Simulation summary

compound	case	functional	remark	result
excess Cu atom dissolved in methylated organosilicate (SiCOH), one –CH3 per Si	-1 charge state, Fermi level at the middle of the gap, averaged over supercells using the most stable site in each	HSE06 on r2SCAN geometries	not checked against measurements; the glass is a bond-switching model	solution energy (against a free Cu atom) 0.91 eV
a-Ga-Zn-O (cation ratio Ga:Zn = 1:2)	O atom (bonded to 2 Ga and 2 Zn; 2.95 Å from the defect) at interstitial H (charge -1; as a hydroxyl; nearest metals Ga at 2.4 Å, Zn at 2.5 Å, Zn at 2.5 Å, Zn at 2.6 Å and Zn at 3.0 Å)	r2SCAN	not checked against measurements; a learned potential made the glass; it may ionize in a larger cell; metals trap two of the electrons, and in HSE06 such forms are almost never as stable as charge +1; without the cell's charged background, about 0.2 eV higher per unit of positive charge; with the core hole its sign may differ	initial-state O 1s binding-energy shift (relative to its element's mean in the defect-free film) 0.12 eV; initial-state O 1s binding-energy shift (relative to the same atom without the defect) -0.09 eV
Eu-substituted m-phase Hf0.5Zr0.5O2 (P21/c) with a Eu cation fraction of 6.25% and a compensating O-vacancy fraction of 1.56%	zero stress, one Hf15Zr15Eu2O63 special quasirandom structure (SQS)	r2SCAN	-	mean static permittivity (at fixed strain) 18.8; lowest principal static permittivity (at fixed strain) 15.7; middle principal static permittivity (at fixed strain) 19.6; highest principal static permittivity (at fixed strain) 21.1
loss of one H atom from adsorbed (CH3)3CN to the Mo(321) surface, leaving CH3C(CH2)(CH3)N* and H*	-	rev-vdW-DF2	this method missed its lab check	activation barrier from the adsorbed reactant 0.80 eV